First-principles data

| crystal | symmetry | system | method | result |
|---|---|---|---|---|
| Ca2Pd6Sb | C2/m | Li(Pd) (10-fold site), 1 out of 24 | DFT-HSE06 | density of states within about 0.4 eV of the Fermi energy 0.370 states/eV per atom |
| L12 Fe3Pt | Pm-3m | Zn(Pt), with 11.1% zinc | PBEsol+DMFT | largest paramagnetic-state d-shell local moment at long times 1.933 μ_B; largest equal-time local magnetic moment of any d shell 2.469 μ_B |